| compound | space group | system | theory | mean distance to the nearest neighbour [Å] | distance between the film's outermost nuclei [Å] | shortest distance between two atoms [Å] |
|---|---|---|---|---|---|---|
| Sr₄Ag intermetallic | I4/m | (001) surface plane, 4.0 Å thick layer | r2SCAN meta-GGA | 3.227 | 2.441 | 3.227 |
| Cd2ZnS2Te | Cm | (010) surface, 4.1 Å film | HSE06 hybrid DFT | 2.393 | 3.184 | 2.253 |
| BaAgI3 | C2/m | (001) surface, 5.1 Å film | HSE06 hybrid DFT | 2.954 | 4.270 | 2.854 |
| Ni4Al | Imma | (001) surface, 11.9 Å film | r2SCAN meta-GGA | 2.355 | 10.58 | 2.277 |
| BaIr intermetallic | P6₃/mmc | (112̄0) surface plane, 10.9 Å thick layer | r2SCAN meta-GGA | 2.810 | 9.130 | 2.413 |
| Cd1 Pb2 S1 Te2 | P3̄m1 | (112̄0) surface plane, 13.0 Å thick layer | HSE06 hybrid DFT | 2.803 | 12.58 | 2.696 |
| titanium copper germanide (Ti₃Cu₄Ge₂) | P6̄2m | (101̄0) surface plane, 15.9 Å thick layer | r2SCAN meta-GGA | 2.438 | 14.61 | 2.359 |
| Cl1 I4 Rb5 | Immm | (010) surface plane, 10.8 Å thick layer | r2SCAN meta-GGA | 3.551 | 7.438 | 3.378 |
| gold copper gallium oxide (AuCuGa₂O₄) | P6̄m2 | (112̄0) surface plane, 6.0 Å thick layer | r2SCAN meta-GGA | 1.885 | 4.665 | 1.831 |
| As1 Co2 La1 N1 | Cmcm | (100) surface plane, 3.7 Å thick layer | r2SCAN meta-GGA | 1.999 | 2.171 | 1.764 |
| uranium copper phosphide (UCu₂P₂) | P3̄m1 | (112̄0) surface plane, 5.8 Å thick layer | DFT (PBEsol) | 2.354 | 3.958 | 2.240 |
| As1 B3 N2 | I4̄m2 | (100) surface plane, 5.7 Å thick layer | r2SCAN meta-GGA | 1.598 | 4.857 | 1.463 |
| sodium thorium silver selenide (Na₂ThAg₂Se₄) | C2/m | (001) surface plane, 6.9 Å thick layer | HSE06 hybrid DFT | 2.767 | 4.866 | 2.629 |
| Cu2 Mg1 S1 Se3 Si1 | Cm | (010) surface plane, 4.0 Å thick layer | HSE06 hybrid DFT | 2.267 | 3.741 | 2.180 |
| Co2Sb3 | R-3c | (10-11) surface, 5.2 Å film | r2SCAN meta-GGA | 2.418 | 3.783 | 2.187 |
| lithium rhenium nitride (Li₅ReN₄) | Pmmn | (010) surface plane, 13.4 Å thick layer | DFT (PBEsol) | 1.917 | 12.90 | 1.807 |